DFT results

| Compound | Case | Functional | Remark | Result |
|---|---|---|---|---|
| HfS2 (P-3m1) with As on 2.08% of the S sites (6.2×10²⁰ cm⁻³) | bulk layered crystal, periodic array of neutral dopants, at the undoped r2SCAN+rVV10 lattice, no spin-orbit coupling | HSE06 on r²SCAN+rVV10 geometries | not checked against measurements; the valence band edge is ill-defined | energy shift on doping of the lowest component of the split valence band maximum in the minority-spin channel -0.145 eV; spectral weight of the lowest-energy component of the split valence band maximum in the minority-spin channel 53 %; ΔE$_{VBM}$ (doped − undoped, 2nd-lowest sublevel, minority spin) 0.066 eV; minority-spin spectral weight carried by the second-lowest level arising from the splitting of the valence band maximum (VBM) 21 %; shift of the third-lowest sublevel of the split valence band maximum upon doping, minority-spin channel 1.133 eV; spectral weight of the third-lowest level into which the valence band edge splits, minority spin 18 % |
| 2H-stacked WSe$_2$ (P63/mmc) in which hafnium substitutes for 4.17% of the tungsten atoms (impurity density 6.7×10²⁰ cm⁻³) | non-SOC calculation, bulk layered phase, ordered array of charge-neutral dopants, undoped lattice constants from r2SCAN+rVV10 | HSE06 on r²SCAN+rVV10 geometries | not checked against measurements; its carriers are neither clearly free nor bound; the valence band edge is ill-defined | ΔE on doping of the lowest split VBM level -0.545 eV; spectral weight carried by the lowest component of the split valence band maximum 17 %; E$_v$(doped) − E$_v$(undoped) for the second-lowest sublevel of the split edge 0.226 eV; Bloch spectral weight of the second level of the split VBM in order of increasing energy 81 % |
| Sb-doped cubic SrTiO$_3$ (Pm-3m) with 3.7% of the Ti sites substituted (6.2×10²⁰ cm⁻³) | neutral dopants in a periodic supercell, undoped r2SCAN lattice parameters, without SOC | TASK on r²SCAN geometries | not checked against measurements; forms that distort the whole host were lower | ΔE on doping of the lowest split VBM level -0.166 eV; spectral weight carried by the lowest component of the split valence band maximum 15 %; E$_v$(doped) − E$_v$(undoped) for the second-lowest sublevel of the split edge -0.029 eV; Bloch spectral weight of the second level of the split VBM in order of increasing energy 84 % |
| hexagonal GaN (P63mc) in which Cl substitutes for 1.39% of the N (dopant concentration 6.1×10²⁰ cm⁻³) | neutral dopants in a periodic supercell, undoped r2SCAN lattice parameters, without SOC | LAK on r²SCAN geometries | not checked against measurements | ΔE on doping of the lowest split VBM level -0.385 eV; spectral weight carried by the lowest component of the split valence band maximum 11 %; E$_v$(doped) − E$_v$(undoped) for the second-lowest sublevel of the split edge -0.002 eV; Bloch spectral weight of the second level of the split VBM in order of increasing energy 86 % |